{"formula": "CuPt-ordered Ga2PAs", "sg": "#160", "xc": "GGA-PBEsol", "E_form [eV atom⁻¹]": -0.35}
{"formula": "trigonal Au2CuSn", "sg": "#156", "xc": "GGA-PBEsol", "remark": "doubtful: it includes the strain energy of another functional's geometry", "E_form [eV atom⁻¹]": 0.15}